r2SCAN meta-GGA predicts that a Pt atom occupying a Si lattice site in SiO2 [I-42d, No. 122] (1 of 16 replaced) has a total spin moment per cell of 2 μ_B and a largest atomic spin magnetic moment of 0.818 μ_B.
r2SCAN meta-GGA gives a neutral missing O atom (site 6 of 8) in Ag2Te3Mo3O16 [C2, No. 5] (periodic cell with 24 atoms) a total spin moment per cell of 2 μ_B.
GGA-PBEsol predicts that a F atom occupying an O lattice site (4-fold site) in Ba2Sc2O5 [Cm, No. 8] (1 of 20 replaced) has a total spin moment per cell of 1 μ_B and a largest atomic spin magnetic moment of 0.069 μ_B.
DFT-LDA predicts that a neutral missing Cs atom in Cs2ZnSi [Cmcm, No. 63] (periodic cell with 32 atoms) (remark: doubtful: the moment doesn't fit the electron count, so bands are partly filled on this k-mesh) has a total spin moment per cell of 0.647 μ_B and a largest atomic spin magnetic moment of 0.107 μ_B.
GGA-PBEsol gives an As atom occupying an O lattice site (5-fold site) in gurimite (Ba3V2O8) (1 of 16 replaced) a total spin moment per cell of 0.998 μ_B and a largest atomic spin magnetic moment of 0.354 μ_B.
r2SCAN meta-GGA predicts that a Sc atom occupying a Pb lattice site in K2PbO3 [Cmc21, No. 36] (1 of 6 replaced) has a total spin moment per cell of 1 μ_B and a largest atomic spin magnetic moment of 0.730 μ_B.
HSEsol predicts that a P atom occupying a C lattice site in MgFe3C [R-3m, No. 166] (1 of 7 replaced) has a total spin moment per cell of 54.1 μ_B and a largest atomic spin magnetic moment of 2.724 μ_B.
rMS-RPBEl predicts that a Ba atom occupying a La lattice site in LaPbO2Cl [P21/m, No. 11] (1 of 6 replaced) has a total spin moment per cell of 0.999 μ_B and a largest atomic spin magnetic moment of 0.206 μ_B.